First-principles data

Calculations on N-decorated O vacancy near the interface of amorphous HfO<sub>2</sub> on amorphous InGa<sub>3</sub>Zn<sub>2</sub>O<sub>8</sub> (1.4 Å deep in a-InGa<sub>3</sub>Zn<sub>2</sub>O<sub>8</sub>, measured from interface 1) with HSE06 (remark: one site in one model) yield a net spin magnetic moment in charge state -1 of 0.00 μB, a shortest interatomic distance from the N atom to a bonded neighbour, Ga, charge state -1 of 1.854 Å and an IAO-based partial atomic charge on N at total charge -1 of -1.07 e. Calculations on interstitial O near the interface of SiO2 on the polar faces of 4H-SiC (model 3) (0.3 Å into the 4H-SiC from interface 1, the Si face, (0001), of 4H-SiC against SiO2, bonded to 2 Si at charge 0, bonded to 2 Si at charge -2) with HSE06 (remark: one site in one model; the defect moves or rebonds away from this site) yield a net spin magnetic moment in charge state 0 of 0.00 μB, a shortest interatomic distance from the O atom to a bonded neighbour, Si, charge state 0 of 1.611 Å and an IAO-based partial atomic charge on O at total charge 0 of -0.91 e.